DFT results

We ran rev-vdW-DF2 on single N atom on the Ru(0001) surface bearing 1.9 CH3C5H4 per nm² (simulation cell of 1.59 nm² in the surface plane) (remark: this method missed its lab check on clean surfaces) and found that its reaction energy of formation from gaseous NH<sub>3</sub> and gaseous H<sub>2</sub> is -0.38 eV.